With TASK on r2SCAN geometries, we obtain for the coherent twin boundary on (111) in ZnS (space group F-43m) (a rotation twin, under 2% compressive biaxial strain in the plane, repeated every 34 Å) (remark: not checked against measurements; a shift away from the gap comes only from the repetition) a computed BGN of -0.005 eV, a ΔE_VBM (E_VBM minus that of the perfect crystal) of 0.002 eV and an E_CBM − E_CBM(perfect crystal) of 0.006 eV.

With DFT-PBEsol, we obtain for the Cd impurity on the (111) surface of Ni (space group Fm3̄m, No. 225) (stepped (557) surface, no reconstruction, close-packed A steps separated by 12.0 Å terraces, one step-edge Ni replaced by Cd every 7.3 Å along the edge) a Cd site moment, m(Cd) of 0.0 Bohr magnetons.

Calculations on the gas-phase dissociative electron attachment e⁻ + Zn(EtCp)2 → Zn(EtCp) + EtCp⁻ with r2SCAN-D4//ωB97X-D3(BJ) (remark: not checked against measurements) yield a thermodynamic energy threshold E_thr at 0 K of 0.81 eV.

With B2GP-PLYP-D3(BJ)//ωB97X-D3(BJ), we obtain for the gas-phase reaction e + InH₃(CO) → InH₃⁺ + CO + 2e (dissociative ionization, cation as a weakly bound fragment complex) (remark: not checked against measurements) a thermodynamic energy threshold E_thr at 0 K of 9.73 eV.

Calculations on gaseous CoCp(CO) (name: carbonyl(cyclopentadienyl)cobalt) with B2GP-PLYP-D3(BJ)//ωB97X-D3(BJ) (remark: not checked against measurements) yield an electron affinity (adiabatic) of 0.35 eV.

Calculations on the gas-phase dissociative ionization e⁻ + Si(NMe2) → Si + NMe2⁺ + 2 e⁻ with CCSD(T)//ωB97X-D3(BJ) (remark: not checked against measurements; a ground state's spin is unsure; the ion is taken intact, though it has a lower isomer) yield a thermodynamic energy threshold E_thr at 0 K of 12.89 eV.

With LDA on r2SCAN geometries, we obtain for shear displacement of 1/2[110] across the (001) slip plane in CdS (space group F4̄3m, No. 216) (glide plane in the 1.47 Å interlayer gap) (remark: not checked against measurements) an unstable stacking energy, atoms relaxed only perpendicular to the fault plane of 1245 mJ/m².

With ωB97M-V//ωB97X-D3(BJ), we obtain for gaseous PhSH (name: benzenethiol) a C 2p weight in the hole orbital created by vertical ionization of 55 %, a S 3p weight in the hole orbital created by vertical ionization of 43 % and a root-mean-square radius of the orbital emptied on vertical ionisation of 2.2 angstrom.